{"formula": "Zn5Ga6Al", "sg": "C2/m", "xc": "DFT-r2SCAN", "Bader volume averaged over Zn sites [Å³]": 15.3, "Bader volume averaged over Ga sites [Å³]": 17.9, "Bader volume averaged over Al sites [Å³]": 12.4}
{"formula": "SrHgBe2F8", "sg": "C2/m", "xc": "DFT-r2SCAN", "Bader volume averaged over Sr sites [Å³]": 17.3, "Bader volume averaged over Hg sites [Å³]": 18.2, "Bader volume averaged over Be sites [Å³]": 1.3, "Bader volume averaged over F sites [Å³]": 15.1}
{"formula": "Ti5MnRu6", "sg": "Immm", "xc": "DFT-r2SCAN", "Bader volume averaged over Ti sites [Å³]": 9.1, "Bader volume averaged over Mn sites [Å³]": 11.0, "Bader volume averaged over Ru sites [Å³]": 19.2}
{"formula": "CsAgZn2Cl6", "sg": "C2/c", "xc": "r²SCAN+rVV10", "Bader volume averaged over Cs sites [Å³]": 36.8, "Bader volume averaged over Ag sites [Å³]": 20.5, "Bader volume averaged over Zn sites [Å³]": 12.5, "Bader volume averaged over Cl sites [Å³]": 31.2}